Compound  Symmetry  experiment  Theory  Remark  Formation energy from the elements [eV atom⁻¹]
PbSnSTe  P4/mmm  -  PBE  -  -0.31
BaClCsI₂  P4/mmm  -  LDA  doubtful: it includes the strain energy of another functional's geometry  -2.18
zinc-blende HfN  -  HfN (B1, Fm-3m): formation enthalpy = -88.2 kcal/mol, or -1.91 eV/atom (298 K)  r2SCAN+rVV10  doubtful: it includes the strain energy of another functional's geometry  -1.77
HgPbSeTe  Pmm2  -  PBEsol  doubtful: it includes the strain energy of another functional's geometry  -0.12
Al₂LaO₆Y  P4/mmm  -  r2SCAN  -  -3.63
Se₂SnZn  P4mm  -  LDA  -  -0.20
GeMg₂O₆Sn  R3  -  PBE  -  -2.08
Ag₃Mg  Cmmm  -  AM05  doubtful: it includes the strain energy of another functional's geometry  -0.10